Calculated properties

When an extra hydrogen atom in an interstitial position near the SiO2/SiC(11-20) boundary (4H polytype) (amorphous SiO2 layer, 4.3 Å away from interface 1, bonded to 1 oxygen when the charge is +1 and to 1 silicon when it is -1) is calculated with HSE06 (remark: one site in one model; not converged with the cell's size; this method missed its lab check; includes rebonding), the ΔQ between the relaxed geometries of charge states +1 and -1 is 12.3 amu^½ Å. We ran r2SCAN molecular dynamics on one impact of a neutral 50 eV Ar atom on Cl-Si(111) with one Si-Cl bond on each topmost Si atom (θ = 0°, impact point 0.1 Å from the uppermost Si atom, impact parameter 0.10 Å to an Cl at +2.1 Å and 0.10 Å to an Si at 0 Å relative to the top, Ts = 0 K) (remark: not checked against measurements; the slab is thin for this impact; one trajectory, not a mean) and found that its number of the slab's bonds left broken between the atoms that remain, after relaxing is 5 and its number of bonds formed anew between the slab's remaining atoms, relaxed structure is 6. When the reaction SiH2Cl2 → SiH2Cl* + Cl* (dissociative adsorption) on uncovered Nb(110) surface (periodic surface cell, 1.23 nm²) is calculated with r2SCAN+rVV10 (remark: other bonds change too), the ZPE correction to the reaction energy, separated reactants → product is -0.07 eV. We ran rev-vdW-DF2 on Ti substituting for one Ta atom at a depth of 4.2 Å in Si-terminated TaSi2(10-12) and found that its nearest-neighbor Ti–Ta distance is 3.19 Å. When polar orthorhombic (Pca21) Hf0.5Zr0.5O2 with La on 6.25% of the cation sites and H on 3.12% of the anion sites (stress-free, one quasi-random Hf15Zr15La2O62H2 cell) is calculated with r2SCAN+rVV10 (remark: not checked against measurements), the a lattice parameter is 5.275 Å, the b is 5.070 Å and the c lattice parameter is 5.099 Å. When an O atom (bonded to 2 Ga; to 3 Ga without the defect; 1.61 Å from the defect) at interstitial H (charge +1; as a hydroxyl; nearest metals Ga at 2.3 Å, Ga at 2.4 Å, Ga at 2.5 Å, Ga at 2.6 Å and Ga at 3.4 Å) in a-Ga-Zn-O (cation ratio Ga:Zn = 5:1) is calculated with HSE06 on r2SCAN geometries (remark: such values missed their lab check; a learned potential made the glass; includes a lasting rearrangement of the glass), the ¹⁷O quadrupole coupling constant (C_Q) is -5.13 MHz. When a Ti atom (bonded to 4 Cl, and to O of the surface) of intact adsorbed TiCl4 on bare monoclinic ZrO2(-111) (coverage 0.75 per nm²) is calculated with r2SCAN+rVV10, the smallest bonded Ti–Cl distance is 2.19 Å, the longest Ti–Cl bond length is 2.54 Å, the distance from adsorbate Ti to the bonded surface O atom is 1.74 Å and the vertical offset Δz from the highest non-H atom of the pre-adsorption surface is 1.6 Å. We ran ωB97M-V//ωB97X-D3(BJ) on the gas-phase dissociative electron attachment e⁻ + Hf(GeH3)(NMe2)3 → Hf(NMe2)3⁻ + GeH3 (remark: not checked against measurements) and found that its thermodynamic threshold energy at 0 K is 3.08 eV. We ran r2SCAN on the 10 non-hydroxyl O atoms (those within 4 Å of the defect) at interstitial H (charge -1; as a hydroxyl; nearest metals Zn at 2.5 Å, Zn at 2.7 Å, In at 2.8 Å, In at 2.8 Å and In at 3.0 Å) in amorphous In-Zn oxide (In:Zn = 1:1) (remark: not checked against measurements; a learned potential made the glass; it may ionize in a larger cell; metals trap two of the electrons, and in HSE06 such forms are almost never as stable as charge +1; without the cell's charged background, about 0.2 eV higher per unit of positive charge) and found that its site-averaged initial-state O 1s CLBE shift relative to the same sites without the defect is -0.10 eV. We ran r2SCAN on a Sc–Sc defect pair (Sc_Hf–Sc_Hf) in ferroelectric orthorhombic HfO2 (energetically preferred configuration in each charge state) (remark: the pair may not be bound; its two charges lie on unlike sites or axes; not checked against measurements) and found that its (0/2-) CTL above the VBM is 0.46 eV, its pressure coefficient of ε(0/-2) − EV is -4 meV/GPa and its pressure derivative of the (0/-2) level depth below the conduction-band minimum is 15 meV/GPa. When S at the Ru/TiN coincidence phase boundary, (0001) plane of Ru against the N-terminated (111) plane of TiN (1 solute per 1.01 nm², 16:13 surface unit cell match, twist angle 13.9°, TiN strain 0.3% and 0.3%) is calculated with PBEsol (remark: the same calculation in r2SCAN missed its lab check; an idealized interface, with no sites tried inside the TiN), the Rice-Wang ΔW_sep per solute, solute retained on the cleaved Ru surface (< 0 embrittling) is -2.84 eV. When a Si atom (bonded to 4 Cl, and to O of the surface) of intact adsorbed SiCl4 on AlN(0001) slab with a mixed top termination of 75% Al–OH and 25% Al–H2O (adsorbed at a surface density of 1.00 × 10¹⁴ per cm²) is calculated with r2SCAN ΔSCF on r2SCAN+rVV10 geometries (remark: not checked against measurements; the slab has an unscreened polarization field; the surface is metastable, as it has a lower form; partly dissociated, with a bond stretched by over 18%; a bond of the surface opens), the Si 2p3/2 binding energy shift relative to Si bonded to 4 Cl in gas-phase SiCl4 is -2.20 eV, the Si 2p3/2 initial-state shift vs. Si bound to 4 Cl in SiCl4(g) is -1.06 eV and the final-state term of ΔBE(Si 2p3/2) vs. gas-phase SiCl4 (reference Si bonded to 4 Cl) is -1.14 eV.